DFT results

AlN (wurtzite), Y content 8.33% of cation sites ((0001) film at -3% biaxial strain, one quasi-random Al44Y4N48 cell, uniform polarization reversal through the layered hexagonal structure) was studied in PBEsol, where its c-axis spontaneous polarization, half the polarization change on switching equals 141.8 μC cm⁻².